Rh-Pt-Ag compound RhPt6Ag (P4/mmm) by r²SCAN → interband imaginary permittivity ε″ at 3 eV 12, interband imaginary permittivity ε″ at 5 eV 4.6
RhTi2Se6 (rhodium titanium selenide) (C2/m) by r2SCAN+rVV10 → interband imaginary permittivity ε″ at 3 eV 11, interband imaginary permittivity ε″ at 5 eV 6.8
Li-Y-Ir compound LiY2Ir (Fm-3m) by r²SCAN → interband imaginary permittivity ε″ at 3 eV 10, interband imaginary permittivity ε″ at 5 eV 12
Hf-Nb-Pd compound HfNb2Pd (P4mm) by r²SCAN → interband imaginary permittivity ε″ at 0.5 eV 68, interband imaginary permittivity ε″ at 0.75 eV 79, interband imaginary permittivity ε″ at 1 eV 58, interband imaginary permittivity ε″ at 1.25 eV 40, interband imaginary permittivity ε″ at 1.5 eV 36, interband imaginary permittivity ε″ at 2 eV 28
La3Al2Si2 (lanthanum aluminum silicide) (C2/m) by r²SCAN → interband imaginary permittivity ε″ at 0.5 eV 45, interband imaginary permittivity ε″ at 0.75 eV 41, interband imaginary permittivity ε″ at 1 eV 27, interband imaginary permittivity ε″ at 1.25 eV 24, interband imaginary permittivity ε″ at 1.5 eV 22, interband imaginary permittivity ε″ at 2 eV 19
Sr-Au-Zn compound Sr4Au5Zn2 (P2/m) by r²SCAN → interband imaginary permittivity ε″ at 3 eV 6.1, interband imaginary permittivity ε″ at 5 eV 4.4
Ta-Nb-Pd compound Ta4Nb4Pd (I4/mmm) by r²SCAN → interband imaginary permittivity ε″ at 0.5 eV 116, interband imaginary permittivity ε″ at 0.75 eV 72, interband imaginary permittivity ε″ at 1 eV 53, interband imaginary permittivity ε″ at 1.25 eV 43, interband imaginary permittivity ε″ at 1.5 eV 35, interband imaginary permittivity ε″ at 2 eV 23
Rh6IrCu (P4/mmm) by r²SCAN → interband imaginary permittivity ε″ at 0.5 eV 213, interband imaginary permittivity ε″ at 0.75 eV 146, interband imaginary permittivity ε″ at 1 eV 126, interband imaginary permittivity ε″ at 1.25 eV 77, interband imaginary permittivity ε″ at 1.5 eV 50, interband imaginary permittivity ε″ at 2 eV 31
Pd6Zn5As (palladium zinc arsenide) (Immm) by r²SCAN → interband imaginary permittivity ε″ at 3 eV 7.7, interband imaginary permittivity ε″ at 5 eV 6.9
Mn-Al compound MnAl3 (P4_2/mnm) by r²SCAN → interband imaginary permittivity ε″ at 0.5 eV 9.4, interband imaginary permittivity ε″ at 0.75 eV 14, interband imaginary permittivity ε″ at 1 eV 19, interband imaginary permittivity ε″ at 1.25 eV 20, interband imaginary permittivity ε″ at 1.5 eV 19, interband imaginary permittivity ε″ at 2 eV 20
Mg-Ni-Ga compound MgNi3Ga2 (P6/mmm) by r²SCAN → interband imaginary permittivity ε″ at 0.5 eV 75, interband imaginary permittivity ε″ at 0.75 eV 43, interband imaginary permittivity ε″ at 1 eV 35, interband imaginary permittivity ε″ at 1.25 eV 29, interband imaginary permittivity ε″ at 1.5 eV 20, interband imaginary permittivity ε″ at 2 eV 12
Ni-Zn-In compound Ni2ZnIn2 (Immm) by r²SCAN → interband imaginary permittivity ε″ at 0.5 eV 51, interband imaginary permittivity ε″ at 0.75 eV 20, interband imaginary permittivity ε″ at 1 eV 10, interband imaginary permittivity ε″ at 1.25 eV 9.4, interband imaginary permittivity ε″ at 1.5 eV 12, interband imaginary permittivity ε″ at 2 eV 15
Y2TaB6 (yttrium tantalum boride) (P6/mmm) by r²SCAN → interband imaginary permittivity ε″ at 3 eV 12, interband imaginary permittivity ε″ at 5 eV 7.8
BaCu2As2 (barium copper arsenide) (P4/mmm) by r²SCAN → interband imaginary permittivity ε″ at 0.5 eV 30, interband imaginary permittivity ε″ at 0.75 eV 21, interband imaginary permittivity ε″ at 1 eV 11, interband imaginary permittivity ε″ at 1.25 eV 7.8, interband imaginary permittivity ε″ at 1.5 eV 5.9, interband imaginary permittivity ε″ at 2 eV 6.6
Sr-Mg-Pt-Sn compound SrMg2PtSn (I4mm) by r²SCAN → interband imaginary permittivity ε″ at 0.5 eV 38, interband imaginary permittivity ε″ at 0.75 eV 17, interband imaginary permittivity ε″ at 1 eV 18, interband imaginary permittivity ε″ at 1.25 eV 22, interband imaginary permittivity ε″ at 1.5 eV 19, interband imaginary permittivity ε″ at 2 eV 13
Ni3P2 (nickel phosphide) (C2/m) by r²SCAN → interband imaginary permittivity ε″ at 3 eV 9.5, interband imaginary permittivity ε″ at 5 eV 10